Computed values

| compound | system | functional | remark | adsorption energy, defined as E(adsorbate/surface) − E(surface) − E(free adsorbate) [eV] |
|---|---|---|---|---|
| MeNH2 adsorbed on Ru(0001), with a quarter layer of O in hcp hollows (2×2) | associative (non-dissociative) adsorption at 0.99 nm⁻² | rev-vdW-DF2 | not checked against measurements | -1.62 |